Computed values

r2SCAN meta-GGA run on (0001)-oriented InGaZnO4 surface (R3m), cation-ordered R3m structure, 17.2 Å slab, relaxed in the 1×1 cell, cut between atomic planes 1.96 Å apart, with O outermost on one side and Ga and O on the other, on the side cut with Ga and O outermost, for the Ga atom 0.39 Å below the outermost atom (remark: a lower structure may be missing; may depend on the slab's thickness) finished: outward displacement from the ideal bulk position = 0.01 angstrom, lateral displacement relative to the bulk-terminated position = 0.00 angstrom, net Bader charge = 1.74 e, d_min(Ga-O) = 1.894 angstrom, site-resolved magnetic moment = 0.01 Bohr magnetons